crystal  symmetry  case  functional  theoretical band gap [eV]
MgVGe  P4/nmm  P = 6 GPa  DFT-r2SCAN  0.0
tI16-B$_2$CO  -  -  GW (G0W0@HSE06)  5.0